Ta3Nb5C8 in P3m1 | r²SCAN | average volume per atom: 12 Å3/atom